amorphous In-Ga-O with In:Ga = 1:5, Ga atom (bonded to 4 O; 3.39 Å from the defect) at interstitial H (charge -1; as a hydroxyl; nearest metals Ga at 2.5 Å, Ga at 2.6 Å, Ga at 2.8 Å, Ga at 3.0 Å and Ga at 3.2 Å)
functional: LAK on r2SCAN geometries
remark: such values missed their lab check; a learned potential made the glass; metals trap two of the electrons, and in HSE06 such forms are almost never as stable as charge +1; includes a lasting rearrangement of the glass
NQCC C_Q for Ga-71: -15.4 MHz

amorphous In-Ga oxide (In:Ga = 1:1), Ga atom (bonded to 4 O; 2.76 Å from the defect) at an O vacancy (charge +2; the missing O was bonded to 3 Ga; nearest metals Ga at 2.2 Å, Ga at 2.2 Å, Ga at 2.8 Å, Ga at 2.9 Å and Ga at 3.5 Å)
functional: r²SCAN
remark: such values missed their lab check; a learned potential made the glass
NQCC C_Q for Ga-71: 16.8 MHz
EFG tensor asymmetry: 0.11

amorphous Ga-Zn-O with Ga:Zn = 2:1, Ga atom (bonded to 4 O; 3.23 Å from the defect) at an O vacancy (charge +2; the missing O was bonded to 2 Ga and 2 Zn; nearest metals Ga at 2.2 Å, Zn at 2.4 Å, Ga at 2.4 Å, Zn at 2.7 Å and Zn at 2.8 Å)
functional: r²SCAN
remark: such values missed their lab check; a learned potential made the glass
NQCC C_Q for Ga-71: 17.1 MHz
EFG tensor asymmetry: 0.22

amorphous Ga-Zn-O with Ga:Zn = 5:1, Ga atom (bonded to 5 O at 1.87 to 2.00 Å), pristine structure from quench run 4
functional: r2SCAN with semicore states
remark: such values missed their lab check; a learned potential made the glass; the sign means little, as η is near 1
NQCC C_Q for Ga-71: 7.8 MHz

amorphous Ga-Zn oxide (Ga:Zn = 1:1), Ga atom (bonded to 4 O; 2.98 Å from the defect) at an O vacancy (charge +2; the missing O was bonded to 2 Ga and 1 Zn; nearest metals Ga at 3.0 Å, Zn at 3.0 Å, Ga at 3.0 Å, Ga at 3.0 Å and Ga at 3.7 Å)
functional: HSE06 on r2SCAN geometries
remark: such values missed their lab check; a learned potential made the glass; includes a lasting rearrangement of the glass
NQCC C_Q for Ga-71: 16.6 MHz

amorphous In-Ga-O with In:Ga = 1:2, Ga atom (with a share of the trapped electrons; neighbours O at 1.91, 1.98, 2.08 and 2.10 Å; nearest metal In at 2.75 Å; 1.63 Å from the defect) at an O vacancy holding one H (charge -1; as H on metal; the missing O was bonded to 1 In and 2 Ga; nearest metals Ga at 1.6 Å, In at 1.7 Å, Ga at 2.1 Å, Ga at 3.2 Å and Ga at 3.8 Å)
functional: HSE06 on r2SCAN geometries
remark: such values missed their lab check; a learned potential made the glass; metals trap two of the electrons, and in HSE06 such forms are almost never as stable as charge +1; the sign means little, as η is near 1
NQCC C_Q for Ga-71: -13.2 MHz
EFG tensor asymmetry: 0.92

amorphous Ga₂O₃, Ga atom (neighbours O at 1.82, 1.83 and 1.94 Å; H at 1.55 Å; nearest metal Ga at 2.84 Å; 1.55 Å from the defect) at an O vacancy holding two H (charge 0; as two H on metals; the missing O was bonded to 3 Ga; nearest metals Ga at 1.7 Å, Ga at 2.1 Å, Ga at 2.9 Å, Ga at 3.2 Å and Ga at 3.5 Å)
functional: LAK on r2SCAN geometries
remark: such values missed their lab check; a learned potential made the glass; the sign means little, as η is near 1
NQCC C_Q for Ga-71: 24.5 MHz
EFG tensor asymmetry: 0.97

amorphous In-Ga-Zn-O (In:Ga:Zn = 1:4:1), Ga atom (bonded to 5 O at 1.83 to 2.17 Å) (the lower in coupling of 2 such), pristine structure from quench run 7
functional: r2SCAN with semicore states
remark: such values missed their lab check; a learned potential made the glass
NQCC C_Q for Ga-71: 18.6 MHz